[DFT-PBEsol] tetragonal BaPd2P4 in I4/mmm: electron-phonon-coupling-weighted log-average phonon energy = 16.0 meV, λ × mean-squared phonon energy = 233 meV²